Calculated properties

Q: What does PBE+D3(BJ) give for ordered SnMoS$_{3.5}$Se$_{0.5}$ (P3m1) (uniaxial strain ε = +1.5% along [11$\bar{2}$0])?
A: The V/N is 19.9 Å³/atom.

Task: estimate the PBE+D3(BJ) result for Se$_{5}$S (C2).
Answer: hole effective mass m$_{h}$* harmonically averaged over directions 0.262 m0